Simulation summary

| compound | symmetry | case | theory | remark | static εr | lab value |
|---|---|---|---|---|---|---|
| ordered BeHgSe0.5S1.5 | Pm | - | DFT (PBEsol) | doubtful | 13 | - |
| ZnLaCaSbO6 | Cm | - | DFT (PBEsol) | - | 31 | - |
| ordered Mg0.5Cd0.5Te | Pmc2_1 | - | DFT (PBEsol) | - | 9 | - |
| hafnium tin oxide (HfSnO4) | C2/c | +1.5% biaxial (100) strain at constant perpendicular cell length | DFT (PBEsol) | - | 24 | - |
| stannite Cu2ZnSiS4 | I-42m | - | r2SCAN meta-GGA | - | 9 | - |
| InC3O6H3 | R3m | - | r2SCAN meta-GGA | - | 19 | - |
| radium tin oxide (RaSnO3) | Pm-3m | - | r2SCAN+D3(BJ)-ATM | - | 17 | - |
| B2PAs | P-4m2 | at 12 GPa | r2SCAN meta-GGA | - | 9 | - |
| Sr4ZrPb3O12 | P-1 | +1.6% biaxial strain in the (010) plane | DFT (PBEsol) | - | 32 | - |
| In2GaAl2N5 | Cm | - | DFT (PBEsol) | doubtful | 11 | - |
| pyrite-type GeN2 | - | biaxial ε∥ = +1%, (001) plane | r2SCAN+D3(BJ) | - | 15 | - |
| monoclinic HfO2 | P21/c | +1.5% shear strain between [100] and [010] | DFT (PBEsol) | - | 18 | unstrained HfO2 (monoclinic, P21/c): static permittivity = 17 |
| BiOF | P63mc | - | r2SCAN meta-GGA | doubtful: two programs disagree under PBEsol | 130 | - |
| spinel Ga2ZnO4 | - | uniaxial strain ∥ [111]: -1% | r2SCAN+D3(BJ)-ATM | - | 10 | unstrained Ga2ZnO4 (spinel, Fd-3m): static permittivity = 9.8 (ceramic) |
| GaNaGeS4 | I-4 | - | r2SCAN meta-GGA | - | 7 | - |
| Ga2Na2OSe3 | C2 | uniaxial [010] strain of +1%, laterally clamped | r2SCAN meta-GGA | - | 11 | - |
| rubidium germanide (RbGe) | P-62m | - | r2SCAN meta-GGA | doubtful | 8 | - |
| ordered Mg0.5Hg0.25Zn0.25Te | Pmm2 | biaxial ε∥ = +0.8%, (100) plane | r2SCAN+D3(BJ) | - | 11 | - |
| Sc2H2O2SeS | Pm | - | DFT (PBEsol) | - | 13 | - |
| ordered ZnS0.25Se0.75 | I-42m | uniaxial strain ∥ [001]: +1% | DFT (PBEsol) | - | 10 | - |
| cesium rubidium arsenide (CsRb2As) | Fm-3m | - | DFT (PBEsol) | doubtful | 25 | - |
| M'-TaYO4 | P2/c | +2% biaxial (100) strain at constant perpendicular cell length | DFT (PBEsol) | - | 19 | - |
| CsMgRhCl6 | P312 | - | r2SCAN+D3(BJ) | - | 5 | - |
| Ca2IrH5 | I4mm | - | SOGGA | doubtful | 14 | - |
| KScTe2 | R3m | - | DFT (PBEsol) | doubtful | 17 | - |
| ordered MgSe0.5Te0.5 | P3m1 | - | r2SCAN meta-GGA | - | 7 | - |
| Mg2SiS4 | I-42m | - | r2SCAN meta-GGA | - | 7 | - |
| In2Al3As3P2 | Imm2 | at 2 GPa | DFT (PBEsol) | doubtful | 12 | - |
| MgAu2SiS4 | Pmn2_1 | - | DFT (PBEsol) | - | 12 | - |
| ordered K0.5Rb0.5AlTe2 | P2/m | - | DFT-LDA | - | 12 | - |
| magnesium silver fluoride (MgAgF3) | R-3 | - | r2SCAN meta-GGA | - | 7 | - |
| YAcRb2Te3S | Pm | - | DFT (PBEsol) | - | 14 | - |